Computed values

Crystal, Case, Method, Remark, Result
α-cristobalite SiO2(101) with 4.9 single silanols per nm², "reaction O-SiH(NMe2)2* + NH3 → O-Si(NH2)(NMe2)2* + H2 (co-reactant's ligand exchange; following O-H* + SiH(NMe2)3 → O-SiH(NMe2)2* + HNMe2; the grafted Si is bonded to one O of the surface), 1.63 nm² cell", HSE06-D3(BJ)//r2SCAN+rVV10, not checked against measurements, reactant adsorption energy (negative if bound) -0.65 eV; ΔE_rxn (separated reactants → separated products) -0.57 eV; ΔE from infinitely separated reactants to infinitely separated products for the best of the sites tested -0.67 eV; reaction energy from isolated reactants to adsorbed products (before desorption) -0.15 eV
silicon (100)-(2×1) with a single chlorine on each dimer atom, "etch step (*Si)2(*SiCl)SnCl + Cl(g) → (*Si)2SnCl2 + *SiCl• (Cl• breaking the Sn-Si dimer bond, from the Sn side; Sn in place of the reacting Si atom), surface area of 1.18 nm² per cell", HSE06-D3(BJ)//r2SCAN+rVV10, not checked against measurements; without the halogen atom's spin-orbit coupling, adsorption energy before reaction (negative if bound) -0.28 eV